binary-encounter-Bethe (BEB) theory on Hartree-Fock orbitals with an ωB97M-V threshold predicts that gaseous Fe(OH)(Me-amd) (name: (N,N'-dimethylacetamidinato)(hydroxo)iron) (remark: not checked against measurements) has a Maxwell-averaged electron ionisation rate coefficient ⟨σv⟩ at Te = 2 eV of 4.8e-16 m³/s, a Maxwell-averaged electron ionisation rate coefficient ⟨σv⟩ at Te = 3 eV of 3.4e-15 m³/s and a Maxwell-averaged electron ionisation rate coefficient ⟨σv⟩ at Te = 5 eV of 2.1e-14 m³/s.
binary-encounter-Bethe (BEB) theory on G0W0 levels//ωB97X-D3(BJ) predicts that gaseous GaMe2(NMe2) (name: (dimethylamido)dimethylgallium) (remark: not checked against measurements) has a Maxwell-averaged electron ionisation rate coefficient ⟨σv⟩ at Te = 2 eV of 5.9e-16 m³/s, a Maxwell-averaged electron ionisation rate coefficient ⟨σv⟩ at Te = 3 eV of 4.2e-15 m³/s, a Maxwell-averaged electron ionisation rate coefficient ⟨σv⟩ at Te = 5 eV of 2.6e-14 m³/s and a Maxwell-averaged electron ionisation rate coefficient ⟨σv⟩ at Te = 10 eV of 1.3e-13 m³/s.
rev-vdW-DF2 gives the reaction N2H4* + F* → NH2NH* + HF* on Ru(0001) precovered with 11.8 F per nm² (1.02 nm² cell) (remark: this method missed its lab check on clean surfaces' barriers) an activation energy relative to the separately adsorbed reactants of 1.07 eV.
PBEsol ΔSCF on r²SCAN+rVV10 geometries predicts that a C atom (bonded to 2 F and 2 C; C-F 1.33 Å, C-C 1.57 to 1.58 Å; one of 3 alike) of intact adsorbed octafluorocyclobutane on β-Si₃N₄ (0001) surface without adsorbates (adsorption density 0.67 nm⁻²) (remark: its lab check passed, but had no case like this; the surface is metastable, as it has a lower form; at best metastable, as a reacted form is lower; less sure, as electrons probably drifted into a level that the hole pulls down) has a C 1s BE (vs. E_vac of the adsorbate-free surface, one-point calibration to experiment) of 296.70 eV.
r²SCAN molecular dynamics predicts that a struck B lattice atom in BN (h-BN structure, bonded to 3 N, 192-atom cell, 0 K, r2SCAN+rVV10 lattice parameters, PKA direction [-1 0.31 0.69 0.57] in four-index notation, 47° off-bond, 0.8 Å impact parameter on the N atom 4.0 Å ahead, individual trajectory, recoil energy 42.8 eV) has a final N_vac(B) of 1, a final N_vac(N) of 1, a final N_int + N_off-site + N_antisite of 3, a number of atoms that replaced another atom of the same element of 0.00 and a final displacement of the primary knock-on atom of 2.9 angstrom.
DFT (r2SCAN) predicts that a Zn atom (neighbours O at 1.83, 1.84 and 1.93 Å; nearest metal Zn at 3.13 Å; 2.41 Å from the defect) at an O vacancy (charge +2; the missing O was bonded to 1 In and 3 Zn; nearest metals Zn at 1.9 Å, Zn at 2.3 Å, Zn at 2.4 Å, In at 2.5 Å and In at 3.3 Å) in amorphous In-Zn-O with In:Zn = 2:1 (remark: not checked against measurements; a learned potential made the glass; without the cell's charged background, about 0.2 eV higher per unit of positive charge; with the core hole its sign may differ) has an initial-state Zn 1s binding energy relative to the average for zinc in the defect-free film of 0.71 eV and an initial-state zinc 1s core-electron binding energy minus that of the same atom without the defect of 1.26 eV.
r²SCAN on r²SCAN+rVV10 geometries predicts that a surface Zr atom (bonded to 6 O, and to Cl of the adsorbate; 1.6 Å below the adsorbate-free surface's top heavy atom) beside the adsorbed product of the step O-H* + O-HfCl3* → (O)2HfCl2* + HCl (earlier: HfCl4 binds at O-H and loses Cl as HCl) on ZrO₂(1̄11) (monoclinic, hydroxylated, bridging OH at 4.5 nm⁻²) (adsorption density 0.75 nm⁻²) (remark: the product may have lower forms) has an initial-state Bader charge of Zr (no core hole) of 2.64 e and a final-state Bader charge of Zr, including the core-hole charge of 2.69 e.
DFT (r2SCAN) gives an O vacancy near the interface of amorphous La2O3 on amorphous SiO2 (1.8 Å into the amorphous La2O3 from interface 1, at a site bonded to 4 La, Fermi level at the VBM of amorphous La2O3, against O2 molecules) (remark: one site in one model; a lower electronic state wasn't relaxed; not checked against measurements) a defect formation energy in charge state 0 of 6.62 eV.